Simulation summary

formula, symmetry, system, functional, remark, result
CaNi2O5, "Pmmn, No. 59", "(100) surface plane, 5.4 Å thin film", vdW-DF2, -, magnetic moment 0.25 μB/atom
L12 MnNi3, "Pm-3m, No. 221", "Mo_Mn, 1 out of 8", HSE06, doubtful: it includes the strain energy of another functional's geometry, substitution energy 0.94 eV
Ga2Al5As4Sb3, "R3m, No. 160", "neutral Vac_Al (site 4 of 5), 42-atom supercell", HSE12, "doubtful: the moment doesn't fit the electron count, so bands are partly filled on this k-mesh", net spin moment of the cell 2 μB; largest spin moment on one atom 0.294 μB
Y3Pt2Au3, "P31m, No. 157", "neutral Pt_Au, 24-atom supercell", HSE06, -, density of states within about 0.4 eV of the Fermi level 0.454 states/eV per atom
MoPt2Si3, "Pmc2_1, No. 26", "vanadium atom occupying a Mo lattice site, 1 out of 4", vdW-DF3-opt1, -, substitution energy 0.00 eV
Na4BaAs2, R-3m, "neutral As vacancy, 28-atom cell, from the pure elements", HSE06, doubtful: it includes the strain energy of another functional's geometry, formation energy 3.41 eV
NiCu2Zn3, "P4/mmm, No. 123", "(110) surface plane, 3.7 Å thin film", PBEsol, -, work function 4.40 eV
MnPtCuAl, "F-43m, No. 216", "(110) surface plane, 10.6 Å thin film", r2SCAN, -, magnetic moment 1.06 μB/atom
Mg2La8In, "C2/m, No. 12", "(001) surface plane, 7.6 Å thin film", r2SCAN+SOC, doubtful: it includes the strain energy of another functional's geometry, surface energy 0.90 J/m2
LuVO3, "Pnma, No. 62", "(001) surface plane, 10.3 Å thin film", rMS-RPBEl, -, magnetic moment 0.40 μB/atom
Zr3GeO8, "I-42m, No. 121", "Sr_Zr (8-fold site), 1 out of 6", PBEsol, -, net spin moment of the cell 2 μB; largest spin moment on one atom 0.225 μB
La2Rh4AgSb3, "P-4m2, No. 115", "neutral La_Rh (site 2 of 3), 30-atom supercell", vdW-DF3-opt2, "doubtful: the average over energy may be far from the value at the Fermi level itself, and can even change the other way", density of states within about 0.4 eV of the Fermi level 0.577 states/eV per atom
Ga3P2As, "C2/m, No. 12", "neutral Vac_Ga (next to 1 Ga and 3 P), 36-atom supercell", r2SCAN, -, mean outward shift of the defect site's first shell of neighbours 0.022 Å; largest shift of a host atom 0.513 Å
ordered Zr2.5Ti0.5Zn2, "P4/mmm, No. 123", "(110) surface plane, 6.9 Å thin film", HSE06, -, work function 4.07 eV
MgLaPd2Ga, I-4m2, -, SCAN+rVV10, -, density of states within about 0.4 eV of the Fermi level 0.543 states/eV per atom
MgSc2Ir, "Fm-3m, No. 225", -, HSE06, -, calculated band gap 0.00 eV
SrRhGeSi2, "I4mm, No. 107", "As_Si, 1 out of 10", BLYP, -, density of states within about 0.4 eV of the Fermi level 0.357 states/eV per atom
K3Rb2AuO2Te, "P-4m2, No. 115", -, PBEsol, doubtful, hole mass (harmonic mean over directions) 1.853 m_e
Ba8AgAs5, "I-4, No. 82", "Ge_As (site 1 of 2), Ge doping level: 20%", r2SCAN+D3(BJ), "doubtful: differences from other cells or methods may come from unequal k-meshes, smearings or other settings", largest spin moment on one atom 0.272 μB
NbV3Rh4In2, "Amm2, No. 38", -, PET-MAD-S 1.6 (machine-learned potential), -, volume 15.3 Å³/atom
TiNb6Ga, "Amm2, No. 38", "Ta_Ti, 1 out of 4", PBEsol, -, density of states within about 0.4 eV of the Fermi level 0.992 states/eV per atom
terbium oxide chloride, "P4/nmm, No. 129", -, PBEsol, -, largest spin moment on one atom 5.806 μB
MgRh4Se8, F-43m, "(001) surface, 10.4 Å film", PBEsol, -, surface energy 0.43 J/m2
Sn2SiGe3, I-4m2, "neutral Ge-on-Sn antisite, 30-atom cell, from the pure elements", PET-MAD-S 1.6 (machine-learned potential), -, formation energy -0.04 eV
Hf2Al, I4/mcm, "(100) surface, 6.8 Å film", r2SCAN+rVV10+SOC, doubtful: it includes the strain energy of another functional's geometry, surface energy 2.35 J/m2
Ni4Al, "Imma, No. 74", "(001) surface plane, 5.9 Å thin film", r2SCAN, -, surface energy 2.27 J/m2
PdAl3, "Pnma, No. 62", "(100) surface plane, 16.8 Å thin film", LDA, -, density of states within about 0.2 eV of the Fermi level 0.331 states/eV per atom
NaAcTe2, "R-3m, No. 166", "neutral Li_i, 28-atom supercell", HSE06, -, calculated widest gap near the Fermi level 2.056 eV; largest spin moment on one atom 0.090 μB
LaZn2In, "Pmma, No. 51", "(001) surface plane, 15.3 Å thin film", HSE06, doubtful: it includes the strain energy of another functional's geometry, surface energy 0.65 J/m2
SrFeN2, -, "film, in (110) orientation,, roughly 9 angstroms thick, using the ordered phase's crystallographic axes, outermost nitrogen atoms replaced by phosphorus", HSE06, -, work function 3.11 eV
Rh5Sn, Cmmm, "(010) surface, 11.6 Å film", LDA, -, density of states within about 0.2 eV of the Fermi level 1.333 states/eV per atom
M-type gadolinium orthotantalate, "C2/c, No. 15", "Hf_Gd, 1 out of 4", r2SCAN, -, substitution energy 2.22 eV